Crystal  Symmetry  System  Method  Remark  Substitutional energy [eV]
Cd6 S1 Te5  #21  Se_{Te} defect (site 1 of 3), 1 in every 20 substituted  LDA  doubtful: it includes the strain energy of another functional's geometry  -0.45
Ca2 In1 Ni4 Sb3  #21  La_{Ca} defect, 1 in every 6 substituted  AM05  doubtful: it includes the strain energy of another functional's geometry  -0.80
NaGaTe2  I-42d  Bi substituting for Te, 1 in 16  r²SCAN  -  1.79
S4 Te4 V1 W3  #156  As_{Te} defect (site 2 of 4), 1 in every 16 substituted  rVV10  -  0.31
Au1 Ba2 Ge3 In4  #21  Sb_{Ge} defect (4-fold site), 1 in every 9 substituted  r²SCAN+SOC  doubtful: it includes the strain energy of another functional's geometry  -0.14
Ca2 Cu1 Pt3  #166  Co_{Cu} defect, 1 in every 4 substituted  r²SCAN  -  0.35
rock-salt stannous selenide  -  Zn_{Sn} defect, 1 in every 16 substituted  HSE06  doubtful: the cells may differ in a second way, such as a distortion that only some of them made, so their differences needn't come from the stated change  -0.36
As2 Ir1 La1 Pd1  #129  Sn_{As} defect (5-fold site), 1 in every 16 substituted  PBEsol  -  0.45
Ga2 La1 Zn5  #71  Al_{Ga} defect, 1 in every 8 substituted  PET-OMAD-S (machine-learned potential)  -  0.30
ε-iron monosilicide  -  Ag_{Fe} defect, 1 in every 32 substituted  optPBE-vdW  doubtful  2.83
Ti2AlC MAX phase  P63/mmc  Ru substituting for Ti, 1 in 16  SevenNet-l3i5 (machine-learned potential)  -  1.33
Sb2 Sn1 Te4  #166  Ag_{Sn} defect, 1 in every 4 substituted  TPSS  doubtful: it includes the strain energy of another functional's geometry  0.77
NbPt3  Pmmn  Au substituting for Pt (site 2 of 2), 1 in 24  r²SCAN+SOC  doubtful: it includes the strain energy of another functional's geometry  0.74
C1 Hf1 Te1 Zr1  #164  W_{Hf} defect, 1 in every 8 substituted  r²SCAN  -  2.89
Al2 O7 Rb2 Sb2  #164  Cl_{O} defect (5-fold site), 1 in every 14 substituted  optB86b-vdW  doubtful: it includes the strain energy of another functional's geometry  2.75
Rh3S8  R-3  Br substituting for S (4-fold site), 1 in 24  r²SCAN  -  1.12